Simulation summary

[r2SCAN+rVV10] In2SbSe5 (P2/c): formation energy per atom = -0.49 eV/atom
[r2SCAN+rVV10] OsTe4Tm5 (I4/mmm): mass density = 9.56 g/cm³, density of states at the Fermi energy = 0.329 per eV per atom
[r2SCAN+U] nickel ferrite (Ima2), (010) face (remark: may be polar): surface energy σ = 1.41 J/m2
[r2SCAN] phosphorus oxynitride (Cmcm): clamped-ion permittivity ε∞ computed with the r2SCAN functional = 4.37
[HSE06 fit to orders, Monte Carlo] Bi3O7Ru (C2221) (remark: classical, and 352 K with the quantum factor): T_N from exchange constants fitted to HSE06 energies of spin configurations = 211 K
[r2SCAN+U+rVV10] Bi2FeO6Pd (P-1): maximum on-site magnetic moment = 3.40 Bohr magnetons, saturation magnetization = 0.00 T
[r2SCAN] B2Rh3Y (P6/mmm): net magnetic moment μ = 0.00 μ_B/atom
[HSE06] GeLi2Te4Yb (I-42m): calculated minimum vertical gap between the valence and conduction bands = 0.44 eV
[r2SCAN+U] O6Ti2W (Cmmm): V/N = 10.8 Å³ per atom
[r2SCAN] B5Cr (P-6m2): mass density = 3.86 g/cm³, energy above the lowest-energy combination of other phases = 84 meV/atom, E_coh per atom = 5.88 eV/atom, density of states at the Fermi energy = 0.08 per eV per atom
[r2SCAN+U] Mn4O5(OH)3 (P1): mass density = 4.50 g/cm³, energy above the lowest-energy combination of other phases = 21 meV/atom
[r2SCAN] BW4Y (Cm): formation energy per atom = -0.10 eV/atom
[r2SCAN+rVV10] CsFe3O6Tl2 (P321): compression modulus = 66 GPa
[r2SCAN] PtSe2Sr (C2/m): formation energy per atom = -1.15 eV/atom
[r2SCAN+rVV10] As3Co2Ta (P63/mmc): V/N = 14.7 Å³ per atom
[r2SCAN+rVV10] TeO2 (P21/c): net magnetic moment μ = 0.00 μ_B/atom
[r2SCAN+rVV10] CuFeKrNiS4 (P-1): formation energy per atom = -0.36 eV/atom
[r2SCAN] Co3HfMn3Ru (R-3m): maximum on-site magnetic moment = 3.33 Bohr magnetons, saturation magnetization = 1.40 T, spin polarization ratio at the Fermi energy (absolute value) = 68 %, FM stabilisation energy against the most favourable competing order = 42 meV per magnetic atom
[r2SCAN] Cr2MnTe6V (R-3), (2-1-13) face: surface energy σ = 0.46 J/m2
[r2SCAN] Au3Mn2Si (Fd-3m): net magnetic moment μ = 0.00 μ_B/atom
[r2SCAN+U+rVV10] CrSbO3 (R-3): V/N = 14.5 Å³ per atom
[r2SCAN] CrCu2O5 (C2/c): modulus of rigidity (G) = 37 GPa, E-modulus = 100 GPa
[r2SCAN] InIrO (P-1): mass density = 12.26 g/cm³, energy above the lowest-energy combination of other phases = 75 meV/atom, E_coh per atom = 5.12 eV/atom, density of states at the Fermi energy = 0.33 per eV per atom
[r2SCAN] Sc6Mn3Ni6RuGa2 (C2/m): formation energy per atom = -0.46 eV/atom